{"compound": "Mn2AuN", "space_group": "P6_3/mmc, No. 194", "method": "r²SCAN", "gold electric field gradient (Vzz) [×10²¹ V/m²]": -6.50, "Au quadrupolar asymmetry parameter ηQ": 0.88}
{"compound": "Cr4AuGaC2", "space_group": "P-6m2, No. 187", "method": "r²SCAN", "gold electric field gradient (Vzz) [×10²¹ V/m²]": -18.9, "Au quadrupolar asymmetry parameter ηQ": 0.00, "absolute value of the nuclear quadrupole coupling constant of gold [MHz]": 250, "highest pure quadrupole resonance frequency of gold [MHz]": 125}
{"compound": "Ca5Au3", "space_group": "P6_3/mcm, No. 193", "method": "r²SCAN", "gold electric field gradient (Vzz) [×10²¹ V/m²]": 7.71, "Au quadrupolar asymmetry parameter ηQ": 0.19, "absolute value of the nuclear quadrupole coupling constant of gold [MHz]": 102, "highest pure quadrupole resonance frequency of gold [MHz]": 51.3}
{"compound": "Ca2Rh3IrGe4", "space_group": "P-4m2, No. 115", "method": "r²SCAN", "iridium electric field gradient (Vzz) [×10²¹ V/m²]": 3.98, "Ir quadrupolar asymmetry parameter ηQ": 0.00}
{"compound": "Ti2Mn2Ir2ZnAl", "space_group": "P-4m2, No. 115", "method": "r²SCAN", "manganese electric field gradient (Vzz) [×10²¹ V/m²]": -0.57, "iridium electric field gradient (Vzz) [×10²¹ V/m²]": -2.95, "Ir quadrupolar asymmetry parameter ηQ": 0.38}
{"compound": "LaIr2PdAl4", "space_group": "R-3m, No. 166", "method": "r²SCAN", "lanthanum electric field gradient (Vzz) [×10²¹ V/m²]": -0.56, "absolute value of the nuclear quadrupole coupling constant of lanthanum [MHz]": 2.80, "highest pure quadrupole resonance frequency of lanthanum [MHz]": 0.600, "iridium electric field gradient (Vzz) [×10²¹ V/m²]": 3.00, "Ir quadrupolar asymmetry parameter ηQ": 0.00}
{"compound": "SrIrIn3", "space_group": "P2_1/m, No. 11", "method": "r²SCAN", "iridium electric field gradient (Vzz) [×10²¹ V/m²]": 6.24, "Ir quadrupolar asymmetry parameter ηQ": 0.13}
{"compound": "Sc2IrPdAl4", "space_group": "Amm2, No. 38", "method": "r²SCAN", "iridium electric field gradient (Vzz) [×10²¹ V/m²]": -8.20, "Ir quadrupolar asymmetry parameter ηQ": 0.80, "absolute value of the nuclear quadrupole coupling constant of iridium [MHz]": 162, "highest pure quadrupole resonance frequency of iridium [MHz]": 89.2}
{"compound": "BaAg2Au4", "space_group": "I4/mmm, No. 139", "method": "r²SCAN", "gold electric field gradient (Vzz) [×10²¹ V/m²]": -16.3, "Au quadrupolar asymmetry parameter ηQ": 0.72}
{"compound": "YAuSi", "space_group": "P6_3/mmc, No. 194", "method": "r²SCAN", "silicon electric field gradient (Vzz) [×10²¹ V/m²]": -0.71}
{"compound": "Zr2TiAuN", "space_group": "P4/mmm, No. 123", "method": "r²SCAN", "gold electric field gradient (Vzz) [×10²¹ V/m²]": -8.86, "Au quadrupolar asymmetry parameter ηQ": 0.13, "absolute value of the nuclear quadrupole coupling constant of gold [MHz]": 117, "highest pure quadrupole resonance frequency of gold [MHz]": 58.8}
{"compound": "ScIrB4", "space_group": "Pbam, No. 55", "method": "r²SCAN", "iridium electric field gradient (Vzz) [×10²¹ V/m²]": -3.68, "Ir quadrupolar asymmetry parameter ηQ": 0.57}
{"compound": "Ti2Pd3Al", "space_group": "P2/m, No. 10", "method": "r²SCAN", "titanium electric field gradient (Vzz) [×10²¹ V/m²]": -1.24, "Ti quadrupolar asymmetry parameter ηQ": 0.26, "absolute value of the nuclear quadrupole coupling constant of titanium [MHz]": 7.40, "highest pure quadrupole resonance frequency of titanium [MHz]": 1.58, "aluminum electric field gradient (Vzz) [×10²¹ V/m²]": -1.37, "Al quadrupolar asymmetry parameter ηQ": 0.31}
{"compound": "BaPt2Si2", "space_group": "C2/m", "method": "r²SCAN", "platinum electric field gradient (Vzz) [×10²¹ V/m²]": 24.5, "Pt quadrupolar asymmetry parameter ηQ": 0.66}
{"compound": "La2YIr", "space_group": "Pnma, No. 62", "method": "r²SCAN", "iridium electric field gradient (Vzz) [×10²¹ V/m²]": 19.6, "Ir quadrupolar asymmetry parameter ηQ": 0.87, "absolute value of the nuclear quadrupole coupling constant of iridium [MHz]": 388, "highest pure quadrupole resonance frequency of iridium [MHz]": 217}
{"compound": "La11Au4In9", "space_group": "Cmmm, No. 65", "method": "r²SCAN", "gold electric field gradient (Vzz) [×10²¹ V/m²]": 28.3, "Au quadrupolar asymmetry parameter ηQ": 0.28, "absolute value of the nuclear quadrupole coupling constant of gold [MHz]": 374, "highest pure quadrupole resonance frequency of gold [MHz]": 189}